Simulation summary

When Ce3AlN (Pm-3m) is calculated with HSE06, the density of states within about 0.2 eV of the Fermi level is 0.350 states/eV per atom, the spin polarisation near the Fermi level is 1.91 % and the largest spin moment on one atom is 0.954 μB.
We ran HSE06 on TiZrGe (Pmm2) and found that its density of states within about 0.2 eV of the Fermi level is 0.627 states/eV per atom.
We ran r²SCAN+rVV10 on ZrTe2 (R-3m) and found that its density of states within about 0.2 eV of the Fermi level is 0.259 states/eV per atom.
We ran LDA+U+SOC on SrAg4Sb2 (R-3m) and found that its density of states within about 0.2 eV of the Fermi level is 0.178 states/eV per atom.
When Cu5Al (Cmmm) is calculated with PBEsol, the density of states within about 0.2 eV of the Fermi level is 0.299 states/eV per atom, the shear modulus (Hill average) is 52.84 GPa, the Young's modulus (Hill average) is 142.5 GPa, the Poisson's ratio (Hill average) is 0.349, the longitudinal speed of sound in a polycrystal is 5.293 km/s and the transverse speed of sound in a polycrystal is 2.551 km/s.
When Hf3TaCN3 (Pmmm) is calculated with PBEsol, the density of states within about 0.2 eV of the Fermi level is 0.306 states/eV per atom, the shear modulus (Hill average) is 176.3 GPa, the Young's modulus (Hill average) is 440.3 GPa, the Poisson's ratio (Hill average) is 0.249, the longitudinal speed of sound in a polycrystal is 6.116 km/s and the transverse speed of sound in a polycrystal is 3.537 km/s.
We ran HSEsol on ScAgCd2 (Fm-3m) (+1.6% biaxial strain in the (111) plane) and found that its density of states within about 0.2 eV of the Fermi level is 0.385 states/eV per atom, its mean Fermi velocity is 6.680 10⁵ m/s, its energy relative to the unstrained cell is 5.641 meV/atom and its mean in-plane stress, positive in tension is 2.873 GPa.
When LaNiGe2Si (I4mm) is calculated with r²SCAN+rVV10, the density of states within about 0.2 eV of the Fermi level is 0.229 states/eV per atom, the Drude plasma energy (mean over directions) is 4.705 eV, the Drude plasma energy (in the basal plane) is 5.438 eV, the Drude plasma energy (along c) is 2.695 eV, the resistivity times mean free path, ρλ (mean over directions) is 19.56 10⁻¹⁶ Ω m² and the resistivity times mean free path, ρλ (in the basal plane) is 15.14 10⁻¹⁶ Ω m².
We ran AM05+SOC on CaLaIrGa (Amm2) and found that its density of states within about 0.2 eV of the Fermi level is 0.694 states/eV per atom and its mean Fermi velocity is 3.215 10⁵ m/s.
We ran PBEsol+SOC on MnFePdGa (F-43m) and found that its density of states within about 0.2 eV of the Fermi level is 0.567 states/eV per atom, its largest spin moment on one atom is 3.037 μB and its largest orbital moment on one atom, in size is 0.019 μB.
When Mg5ZnSe (P4/mmm) is calculated with AM05, the density of states within about 0.2 eV of the Fermi level is 0.406 states/eV per atom.
We ran HSE06 on HfNbZnC (P-3m1) and found that its density of states within about 0.2 eV of the Fermi level is 0.407 states/eV per atom.
When BaCdIn3 (I4mm) is calculated with HSE06, the density of states within about 0.2 eV of the Fermi level is 0.292 states/eV per atom.
We ran HSE06 on RuCuZn2 (Fm-3m) and found that its density of states within about 0.2 eV of the Fermi level is 0.207 states/eV per atom, its mean Fermi velocity is 8.420 10⁵ m/s, its shear modulus (Hill average) is 62.56 GPa, its Young's modulus (Hill average) is 165.7 GPa, its elastic constant C11 is 197.7 GPa and its elastic constant C12 is 136.9 GPa.
We ran r²SCAN+D3(BJ)-ATM on Nb2W2CN3 (Pm) and found that its density of states within about 0.2 eV of the Fermi level is 0.247 states/eV per atom.
When TaAg2Cu3 (P4mm) is calculated with HSE06, the density of states within about 0.2 eV of the Fermi level is 0.439 states/eV per atom.
When Nb2VMo (Fm-3m) is calculated with PBEsol, the density of states within about 0.2 eV of the Fermi level is 1.226 states/eV per atom, the mean Fermi velocity is 4.981 10⁵ m/s, the Drude plasma energy (mean over directions) is 8.102 eV and the resistivity times mean free path, ρλ (mean over directions) is 4.652 10⁻¹⁶ Ω m².
When Ti3Mn (Immm) (at 1.5 GPa) is calculated with r2SCAN, the density of states within about 0.2 eV of the Fermi level is 0.714 states/eV per atom and the mean Fermi velocity is 3.091 10⁵ m/s.
When Co2FeGa (P4/mmm) is calculated with r²SCAN+rVV10, the density of states within about 0.2 eV of the Fermi level is 0.416 states/eV per atom, the mean Fermi velocity is 3.800 10⁵ m/s, the spin polarisation near the Fermi level is -8.26 % and the largest spin moment on one atom is 2.949 μB.
When Pb2Si3C4Ge (R3m) (at 6 GPa) is calculated with PBEsol, the density of states within about 0.2 eV of the Fermi level is 0.126 states/eV per atom.
We ran LDA on Ga2GeS (R-3m) and found that its density of states within about 0.2 eV of the Fermi level is 0.385 states/eV per atom and its mean Fermi velocity is 9.505 10⁵ m/s.
We ran optB86b-vdW on Ta2NbC2Si (I4mm) and found that its density of states within about 0.2 eV of the Fermi level is 0.255 states/eV per atom.
We ran PBEsol on Sc2RuNi (P4/mmm) and found that its density of states within about 0.2 eV of the Fermi level is 0.386 states/eV per atom, its mean Fermi velocity is 4.468 10⁵ m/s, its shear modulus (Hill average) is 65.03 GPa, its Young's modulus (Hill average) is 168.6 GPa, its elastic constant C11 is 252.9 GPa and its elastic constant C12 is 81.32 GPa.
We ran WC on BaSr2Mg (P4mm) (on the lattice of BaSr2Zn) and found that its density of states within about 0.2 eV of the Fermi level is 1.090 states/eV per atom and its mean Fermi velocity is 2.496 10⁵ m/s.